First-principles data

* monoclinic Cu2CdSiSTe2Se (space group Cm): PBEsol calculated band gap Eg 0.29 eV
* tetragonal LaAu2Ag2 (space group I4/mmm): HSE06 calculated band gap Eg 0.00 eV
* rhombohedral CsBrF2 (space group R-3m): HSE06 calculated band gap Eg 4.85 eV
* Rh3Hg2Sb (space group P-3m1): r2SCAN+D3(BJ)-ATM+SOC calculated band gap Eg 0.00 eV